Simulation summary

compound  symmetry  system  theory  remark  result  lab value
TiCrP  P-62m  -  r2SCAN  -  net magnetic moment 0.09 μB/atom  -
Tl6SCl4  P4/mnc  -  r²SCAN+rVV10 and r²SCAN  -  electron Frohlich coupling 1.72; electron polaron binding 39 meV; electron polaron mass 0.46 m_e; hole Frohlich coupling 1.91; hole polaron binding 43 meV; hole polaron mass 0.48 m_e  -
CdPo  F-43m  -  r²SCAN+rVV10  -  mean phonon frequency 84 cm-1; Debye temperature of the mean phonon frequency 161 K; widest phonon gap 18 cm-1; zero point energy 15.6 meV/atom; isochoric specific heat at 298 K 0.153 J/(g K)  -
CsTaB2O6  Pmn2_1  -  r2SCAN  without LO-TO splitting  highest zone-center phonon frequency 1532 cm-1  -
alpha-quartz BeF2  P3121  -  r2SCAN  -  highest phonon frequency 995 cm-1; highest longitudinal phonon frequency at gamma 995 cm-1; mean phonon frequency 463 cm-1; Debye temperature of the mean phonon frequency 889 K; widest phonon gap 58 cm-1; zero point energy 86.2 meV/atom  BeF2 (amorphous): Debye temperature 390 K (low-temperature limit)
Ag3PdSc3O8  C2/m  -  r2SCAN  -  static dielectric constant 12.2  -
La2Cu2O5  Pbam  O 1s core level  HSE06  -  binding energy from the valence band top 526.98 eV  -
Zn2TeSe  Cm  -  r²SCAN+rVV10  -  mean on site force constant (Zn) 95 N/m; mean on site force constant (Te) 136 N/m; mean on site force constant (Se) 132 N/m  -
GaAl3P4  P-43m  -  r2SCAN  signs depend on the cell's orientation  Pockels coefficient (r41) -0.95 pm/V  -
ZrCl3  C2/m  at 600 K  r²SCAN+rVV10  -  lattice thermal conductivity 1.1 W/(m K); isotopically pure lattice thermal conductivity 1.1 W/(m K); lattice thermal conductivity in 100 nm grains 0.93 W/(m K); lattice thermal diffusivity 0.68 mm²/s; isochoric heat capacity 1.60 MJ/(m³ K); heat capacity weighted anharmonic linewidth percent of frequency 5.3  -
K5ThF9  Cmc21  -  r2SCAN  -  mean on site force constant (K) 48 N/m; mean on site force constant (Th) 380 N/m; mean on site force constant (F) 70 N/m  -
Ca2V2O7  C2/m  holes  r²SCAN + spin-orbit coupling  -  Seebeck coefficient at 900 K (doping 1e+18 per cm³) 862 μV/K; Seebeck coefficient at 900 K (doping 1e+19 per cm³) 663 μV/K; Seebeck coefficient at 900 K (doping 1e+20 per cm³) 465 μV/K; Seebeck coefficient at 900 K (doping 1e+21 per cm³) 268 μV/K  -
NiPtHfO6  P4_2nm  T = 600 K  r²SCAN+U  -  lattice thermal conductivity (a) 3.3 W/(m K); lattice thermal conductivity (b) 3.3 W/(m K); lattice thermal conductivity (c) 3.0 W/(m K)  -
PbP7  P2_1/c  -  r2SCAN  without LO-TO splitting  highest zone-center phonon frequency 488 cm-1  -
CdO  P63mc  at 300 K  r2SCAN  -  lattice thermal conductivity 10 W/(m K); isotopically pure lattice thermal conductivity 10 W/(m K); lattice thermal conductivity in 100 nm grains 7.3 W/(m K); lattice thermal diffusivity 4.6 mm²/s; isochoric heat capacity 2.17 MJ/(m³ K); heat capacity weighted anharmonic linewidth percent of frequency 1.2  -
Cu2GaBSe4  I-4  -  r2SCAN  -  rms displacement at 298 K (Se, c) 0.085 Å; rms displacement at 298 K (Se, perpendicular to c) 0.083 Å  -